Relaxed structures from a DFT study of N on O's site near the interface of Al2O3 on Al0.25Ga0.75N(0001)

They can include metastable forms and reference structures, such as a clean host or a free molecule. Learned potentials proposed many of the starting structures, and made any amorphous part.

A periodic cell (Al142Ga112H8N151O157, charge +1), relaxed in HSE06:
570
Lattice="11.037 11.47 0 -11.92 11.47 0 -0.3357 -0.4538 23.5157" pbc="T T T"
N -8.445 12.348 0.021
N 3.046 12.349 0.014
N -6.359 14.638 0.048
N 5.125 14.648 0.046
N 2.515 3.99 0.131
N -0.537 4.785 0.131
N -3.646 5.49 0.084
N 0.794 10.078 0.054
N 2.077 15.463 0.124
N -0.983 16.258 0.124
N -4.094 16.959 0.067
N 0.337 21.553 0.065
N 0.342 1.676 0.21
N 4.692 6.283 0.166
N -4.572 8.589 0.204
N 6.903 8.591 0.174
N 3.933 9.322 0.24
N -0.092 13.146 0.206
N -3.207 13.866 0.169
N 8.271 13.864 0.169
N 4.261 17.757 0.213
N 1.721 7.073 0.289
N -1.453 7.846 0.343
N -7.548 9.326 0.262
N -2.371 10.916 0.331
N 9.092 10.914 0.324
N -5.396 11.629 0.33
N 6.081 11.631 0.321
N 1.28 18.546 0.284
N -1.901 19.307 0.324
Al -6.761 12.921 0.735
Al 4.722 12.925 0.73
Ga -9.751 13.642 0.733
Ga 1.736 13.641 0.723
Ga -4.588 15.184 0.693
Ga 6.896 15.183 0.701
Ga -1.012 2.999 0.766
Ga 1.214 5.249 0.818
Ga -1.913 5.997 0.821
Ga -4.952 6.762 0.794
Al 3.478 7.564 0.835
Ga -8.933 10.618 0.762
Ga 2.56 10.618 0.754
Ga -0.528 11.333 0.805
Ga -1.452 14.469 0.759
Ga -7.61 15.937 0.76
Ga 3.866 15.931 0.772
Ga 0.769 16.719 0.808
Ga -2.367 17.464 0.809
Ga -5.408 18.229 0.76
Ga -0.986 22.803 0.806
Ga 0.347 8.346 0.859
Ga -2.826 9.094 0.912
Ga 8.645 9.085 0.897
Al -5.83 9.834 0.87
Al 5.648 9.832 0.854
Al -3.647 12.184 0.888
Al 7.827 12.183 0.888
Al 3.031 19.04 0.852
Ga -0.106 19.814 0.851
N -0.972 2.969 2.718
N 4.305 4.49 2.724
N -4.964 6.797 2.747
N 6.507 6.796 2.725
N 3.391 7.558 2.729
N 5.648 9.889 2.744
N -8.943 10.667 2.723
N 2.543 10.666 2.719
N -6.762 12.861 2.679
N 4.722 12.864 2.676
N -9.778 13.637 2.708
N 1.704 13.636 2.701
N -1.413 14.436 2.711
N -4.535 15.193 2.691
N 6.949 15.196 2.697
N 3.865 15.959 2.731
N 2.945 19.028 2.738
N 1.231 5.301 2.769
N -1.873 6.013 2.774
N 0.386 8.306 2.8
N -2.762 9.09 2.828
N 8.711 9.087 2.814
N -5.83 9.888 2.756
N -0.536 11.367 2.751
N 10.934 11.369 2.751
N -3.686 12.149 2.766
N 7.79 12.151 2.765
N 0.787 16.769 2.76
N -2.321 17.48 2.764
N -0.063 19.774 2.792
Ga 2.542 3.974 3.347
Ga -7.624 9.365 3.345
Ga 3.858 9.362 3.344
Al -5.426 11.652 3.338
Al 6.051 11.65 3.337
Al -8.49 12.398 3.339
Al 2.994 12.399 3.334
Ga -6.295 14.663 3.319
Ga 5.189 14.664 3.321
Ga 2.098 15.443 3.343
Ga 0.355 1.694 3.36
Ga -0.536 4.746 3.39
Ga -3.652 5.503 3.365
Ga 4.742 6.282 3.35
Al 1.677 7.044 3.377
Ga -1.416 7.807 3.391
Ga -4.534 8.579 3.411
Ga 6.939 8.574 3.398
Ga 0.804 10.114 3.399
Ga -2.32 10.889 3.397
Ga 9.152 10.885 3.392
Ga -0.083 13.165 3.353
Ga -3.194 13.944 3.352
Ga 8.286 13.944 3.358
Ga -0.982 16.215 3.379
Ga -4.103 16.973 3.351
Ga 4.301 17.753 3.353
Al 1.228 18.512 3.372
Ga -1.865 19.273 3.379
Ga 0.352 21.583 3.395
N -5.4 11.649 5.24
N 6.078 11.65 5.241
N 0.309 1.723 5.321
N -2.694 2.479 5.319
N 2.54 3.978 5.302
N -3.662 5.548 5.32
N -6.686 6.317 5.311
N 4.788 6.314 5.313
N 1.665 7.039 5.279
N -1.44 7.84 5.345
N -7.646 9.388 5.296
N 3.837 9.387 5.301
N -10.661 10.127 5.342
N 0.827 10.129 5.347
N 9.169 10.838 5.345
N -8.523 12.368 5.258
N 2.962 12.37 5.255
N -0.129 13.192 5.314
N -3.139 13.945 5.313
N -6.281 14.685 5.281
N 5.205 14.689 5.281
N 2.1 15.448 5.298
N -0.997 16.176 5.341
N -4.114 17.014 5.307
N 1.217 18.506 5.272
N -1.891 19.307 5.332
N -0.551 4.71 5.351
N -4.488 8.564 5.363
N 6.983 8.56 5.353
N -2.303 10.839 5.353
Ga 2.093 2.197 5.949
Ga -4.06 3.737 5.916
Ga 4.314 4.506 5.893
Ga -1.868 6.03 5.932
Al -4.948 6.807 5.906
Al 6.526 6.804 5.904
Ga -8.056 7.583 5.907
Ga 3.427 7.584 5.92
Ga 0.352 8.332 5.943
Al -2.74 9.087 5.937
Al 8.731 9.085 5.925
Ga -5.852 9.869 5.903
Ga 5.631 9.869 5.907
Al -8.935 10.631 5.918
Al 2.551 10.635 5.924
Ga -3.634 12.15 5.919
Ga 7.845 12.153 5.92
Ga -6.748 12.897 5.891
Ga 4.735 12.904 5.892
Ga 1.654 13.665 5.941
Al -1.417 14.428 5.943
Ga -4.507 15.203 5.909
Ga 3.877 15.979 5.885
Ga 0.777 16.725 5.944
Ga -2.321 17.495 5.916
Ga -0.101 19.797 5.931
Ga -0.094 -0.08 5.961
Al -0.973 2.963 5.954
Ga 1.224 5.259 5.954
Ga -0.526 11.391 5.963
N 4.268 4.495 7.841
N -4.94 6.809 7.795
N 6.535 6.805 7.794
N -2.714 9.103 7.842
N 8.755 9.103 7.824
N -8.915 10.608 7.821
N 2.574 10.62 7.83
N -6.756 12.91 7.843
N 4.728 12.931 7.846
N 3.835 15.972 7.828
N -0.059 -0.044 7.922
N 2.061 2.238 7.935
N -0.969 2.92 7.871
N -4.025 3.712 7.871
N 1.259 5.241 7.932
N -1.841 6.023 7.88
N -8.048 7.625 7.86
N 3.435 7.629 7.881
N 0.363 8.328 7.899
N -5.895 9.876 7.851
N 5.593 9.882 7.861
N -0.484 11.424 7.926
N -3.628 12.176 7.881
N 7.853 12.186 7.881
N 1.622 13.707 7.923
N -1.414 14.376 7.858
N -4.476 15.17 7.864
N 0.811 16.702 7.923
N -2.302 17.483 7.861
N -0.096 19.788 7.882
Ga -6.721 6.307 8.399
Ga 4.762 6.299 8.408
Ga -4.52 8.622 8.417
Ga 6.967 8.614 8.426
Ga -6.286 14.699 8.418
Ga 5.202 14.722 8.427
Al 0.333 1.694 8.544
Al -2.718 2.458 8.459
Al 2.565 3.986 8.496
Ga -0.547 4.732 8.527
Ga -3.623 5.535 8.461
Ga 1.681 7.058 8.528
Ga -1.397 7.803 8.516
Al -7.623 9.379 8.457
Al 3.864 9.389 8.461
Ga -10.673 10.097 8.527
Ga 0.822 10.104 8.55
Ga -2.268 10.899 8.495
Ga 9.195 10.89 8.498
Ga -5.412 11.657 8.486
Ga 6.069 11.675 8.482
Ga -8.522 12.391 8.494
Ga 2.967 12.409 8.498
Al -0.102 13.166 8.542
Al -3.164 13.92 8.453
Al 2.136 15.452 8.47
Ga -1.01 16.192 8.499
Ga -4.077 16.992 8.461
Ga 1.237 18.528 8.499
Ga -1.863 19.264 8.498
N -2.684 2.481 10.347
N -6.707 6.294 10.319
N 4.773 6.274 10.334
N -3.129 13.937 10.338
N 2.64 4.005 10.421
N -3.641 5.565 10.415
N -4.543 8.703 10.354
N 6.946 8.686 10.364
N -7.625 9.411 10.356
N 3.869 9.435 10.364
N -5.442 11.662 10.445
N 6.031 11.695 10.443
N -6.302 14.721 10.352
N 5.199 14.772 10.368
N 2.224 15.472 10.383
N -4.107 17.003 10.413
N -1.861 19.231 10.449
N 0.31 1.687 10.505
N -0.571 4.722 10.509
N 1.704 7.05 10.511
N -1.38 7.784 10.481
N -10.635 10.046 10.495
N 0.879 10.062 10.532
N -2.232 10.896 10.452
N 9.213 10.887 10.45
N -8.545 12.356 10.467
N 2.954 12.397 10.472
N -0.12 13.158 10.506
N -1.039 16.172 10.474
N 1.252 18.507 10.475
Ga -4.036 3.743 10.909
Al 4.402 4.537 10.946
Ga -4.976 6.875 10.929
Ga 3.51 7.614 10.944
Ga -2.738 9.117 10.928
Al 5.622 9.919 10.937
Ga -4.505 15.179 10.904
Ga 0.796 16.682 10.887
Ga 2.102 2.23 11.035
Al -1.006 2.952 11.043
Ga 1.248 5.246 11.023
Ga 6.508 6.861 10.955
Ga -7.985 7.599 10.971
Ga 8.749 9.106 10.995
Al -5.89 9.907 10.983
Ga -3.629 12.159 11.049
Ga -6.777 12.961 10.992
Ga 4.712 13.021 11.002
Ga 1.661 13.727 11.049
Al -1.454 14.408 11.043
Al 3.959 16.05 10.967
Al -8.929 10.594 11.091
Al 2.584 10.643 11.107
Ga 7.847 12.168 11.057
Ga -0.105 19.727 11.134
Ga -1.913 6.031 11.167
Ga 0.379 8.272 11.215
Ga -11.98 11.286 11.18
Ga -0.467 11.297 11.198
Ga -2.38 17.481 11.168
H -3.61 12.162 12.588
H 7.825 12.189 12.597
O -4.92 7.346 12.703
O 6.562 7.312 12.742
O -6.174 9.899 12.723
O 5.42 9.923 12.685
O -4.557 14.815 12.734
O -7.131 16.152 12.712
O 4.322 16.259 12.729
O 0.712 16.484 12.721
O -4.038 3.486 12.768
O -7.625 7.466 12.782
O 3.897 7.489 12.754
O -2.506 8.995 12.773
O -7.126 13.411 12.82
O 4.386 13.583 12.832
O -2.889 20.413 12.824
O -1.028 3.044 12.868
O 1.152 5.133 12.87
O -8.912 10.749 12.886
O 2.672 10.909 12.901
O -1.499 14.453 12.871
O 1.943 2.446 12.978
O -2.467 6.168 13.016
O 1.481 13.964 12.974
O -2.932 17.574 13.004
O -0.232 19.343 13.036
O -0.708 22.191 12.995
O -0.157 10.701 13.066
O 0.263 7.978 13.171
Al -3.397 7.675 13.525
Al 0.614 3.572 13.593
Al -6.184 14.774 13.617
Al 5.351 14.943 13.614
Al -3.79 19.094 13.559
Al 4.041 5.977 13.651
Al -6.19 8.295 13.688
Al 5.314 8.333 13.67
Al 4.295 10.832 13.723
Al 0.078 15.053 13.665
Al -2.646 2.944 13.809
Al -1.038 9.2 13.775
Al -7.34 10.733 13.842
Al -3.151 14.313 13.761
Al 3.556 17.496 13.809
Al 0.397 17.861 13.786
Al -8.53 13.544 13.946
Al 2.964 13.798 13.933
Al -1.375 20.645 13.937
Al 1.028 6.576 14.206
Al -10.338 11.075 14.183
Al 1.276 11.328 14.236
O -3.178 12.722 14.602
O 8.328 12.807 14.605
O -0.815 16.869 14.605
O 2.667 6.012 14.725
O -4.518 8.569 14.749
O 1.97 17.638 14.662
O -0.302 5.597 14.826
Al -2.09 5.864 14.758
O 6.895 8.532 14.767
O 4.211 9.389 14.758
O -6.33 11.824 14.816
O 5.174 11.947 14.76
O -7.685 14.854 14.846
Al -2.601 17.175 14.793
O 5.031 6.705 14.934
O -6.338 6.757 14.905
O -7.256 9.288 14.867
O -8.763 12.065 14.947
O 3.834 15.109 14.859
O -1.986 7.695 15.006
O 0.026 12.339 15.039
O 2.732 12.396 14.966
O -2.397 19.075 14.997
O 0.486 0.705 15.128
O -2.198 4.04 15.148
O -1.893 10.191 15.095
O 9.443 10.183 15.098
O -5.144 14.328 15.058
O 6.429 14.47 15.062
O -2.86 15.419 15.061
O 0.271 21.046 15.11
O 0.639 3.265 15.323
Al -1.702 11.933 15.252
Al 9.752 11.892 15.253
Al -4.824 12.506 15.421
Al 6.679 12.59 15.405
O 0.415 14.868 15.4
O -4.426 17.286 15.511
O -3.873 5.863 15.588
O 1.51 10.139 15.571
Al -3.396 9.506 15.813
Al 7.966 9.536 15.816
O 1.113 7.607 15.86
Al -4.969 7.25 16.019
Al 6.51 7.195 16.047
Al -0.557 4.407 16.127
Al 3.157 9.566 16.102
Al 3.628 6.576 16.246
Al -4.401 15.573 16.186
Al -3.98 4.191 16.271
Al 4.099 12.366 16.301
Al -0.58 16.233 16.329
O -4.122 10.985 16.392
O 7.282 11.04 16.366
Al -7.361 12.173 16.353
Al 1.888 17.83 16.431
Al 0.543 1.869 16.573
N 2.391 7.909 16.639
Al -7.47 9.013 16.56
Al 0.135 13.436 16.561
Al -7.544 15.211 16.593
Al 3.926 15.412 16.623
O -8.989 8.103 16.733
O -1.19 1.283 16.772
Al 0.822 9.095 16.849
O -1.571 12.749 16.782
O -2.206 17.174 16.824
Al 0.501 20.549 16.779
O 0.273 17.633 16.884
Al -2.332 18.948 16.929
O -1.566 5.759 16.97
Al -1.909 7.499 17.012
O -3.552 8.175 17.008
O 7.905 8.175 16.982
O -5.73 12.759 17.014
O 5.753 12.874 16.98
O -8.114 13.643 17.146
O 3.364 5.077 17.249
O 5.142 7.384 17.202
O -6.197 7.922 17.222
O 3.841 10.797 17.195
O 3.398 13.821 17.151
O -5.971 15.787 17.233
O -7.526 10.636 17.305
O 5.513 15.927 17.281
O 2.825 16.631 17.31
O -1.173 20.256 17.305
O -0.836 8.875 17.365
O -0.64 14.894 17.55
O -0.214 3.398 17.552
O -2.931 3.739 17.671
O -3.411 15.162 17.667
Al -4.715 11.72 17.917
Al 6.699 11.765 17.888
Al -2.289 13.849 17.948
Al -1.884 2.355 17.981
O -10.448 12.771 18.016
O 1.076 12.812 18.009
O -9.952 9.787 18.359
O 1.532 9.788 18.392
Al -2.381 5.256 18.644
O -3.419 12.577 18.638
O 8.015 12.57 18.647
Al -2.864 16.702 18.567
Al -8.651 13.677 18.837
Al 2.81 13.71 18.817
Al 5.012 7.518 18.938
O -2.233 18.596 18.87
O -1.802 7.14 18.96
Al -6.432 7.587 18.953
O 5.846 10.689 18.992
Al -1.683 20.668 18.997
Al -1.256 9.23 19.098
Al 4.023 10.54 19.111
O -5.588 10.711 19.081
Al -10.428 11.361 19.115
Al 1.069 11.39 19.117
Al -6.058 15.978 19.057
Al 5.435 16.029 19.132
O 2.089 3.573 19.165
Al 2.879 5.204 19.168
O 1.578 6.513 19.248
O 3.712 8.706 19.195
O 8.636 10.022 19.206
Al -7.406 10.563 19.22
O -0.649 10.933 19.244
O 1.656 15.075 19.22
O -1.11 22.379 19.206
Al 0.269 3.344 19.343
O -7.76 8.729 19.266
O -2.839 10.052 19.264
Al -0.172 14.852 19.341
Al 2.466 16.704 19.269
O 4.192 17.396 19.333
O 4.595 5.866 19.401
O 1.219 18.034 19.371
O -0.947 2.049 19.488
O -0.836 4.833 19.542
Al 1.931 8.321 19.475
O -8.551 11.968 19.479
O 2.943 11.99 19.463
O -1.363 13.545 19.485
O -7.139 14.61 19.531
O -1.295 16.321 19.485
Al 1.478 19.835 19.533
O -3.943 5.107 19.607
Al 9.366 11.841 19.578
Al -2.086 11.887 19.594
O 4.338 14.661 19.551
O -4.421 16.57 19.572
Al 7.048 9.61 19.698
Al -0.654 18.044 19.697
Al -0.218 6.574 19.77
O -5.01 8.021 19.822
O 6.444 8.018 19.759
Al -4.41 9.617 19.762
O 0.109 8.412 19.972
O -0.35 19.891 19.962
O -10.361 11.11 21.026
O 1.149 11.103 21.029
O 0.532 3.494 21.22
O 2.967 5.035 21.16
O -7.511 10.521 21.196
O 3.966 10.502 21.158
O -5.222 13.446 21.24
O 6.256 13.47 21.234
O 0.09 15.012 21.22
O 2.588 16.506 21.188
O 2.047 8.53 21.31
O -2.646 12.006 21.311
O 8.81 11.986 21.296
O -9.454 8.584 21.35
O -8.542 13.661 21.424
O 2.946 13.662 21.428
Al -6.71 14.299 21.434
Al 4.763 14.313 21.434
O -6.154 16.112 21.425
O 5.339 16.149 21.415
O -2.558 3.755 21.497
O -0.691 6.274 21.504
O -4.28 9.677 21.526
O 7.185 9.674 21.469
Al 2.748 11.825 21.537
O -3.007 15.232 21.48
Al -4.362 16.501 21.517
O -1.143 17.749 21.457
Al -3.9 5.037 21.557
O -3.49 6.838 21.626
O 4.803 7.548 21.578
O -6.678 7.556 21.612
O -1.489 9.185 21.593
Al 0.493 9.495 21.623
Al -8.761 11.831 21.555
O -3.943 18.306 21.591
O -1.942 20.655 21.612
Al 0.004 20.978 21.634
Al -0.896 4.44 21.735
Al 6.589 7.987 21.738
Al -1.351 15.93 21.729
Al 2.219 3.546 21.768
Al 4.427 5.793 21.785
Al -4.881 7.989 21.779
Al -3.61 13.507 21.794
Al 7.868 13.5 21.793
Al 1.783 15.018 21.757
Al -7.833 8.918 21.912
Al 3.654 8.909 21.885
Al 4.01 17.28 21.862
Al -1.883 7.456 22.037
Al -2.754 10.393 22.028
Al 8.7 10.379 22.021
Al -2.332 18.918 22.013
H 0.002 1.205 22.706
H -0.436 12.671 22.702
H 1.357 6.637 22.786
H -5.702 11.156 22.822
H 5.774 11.157 22.813
H 0.916 18.115 22.781
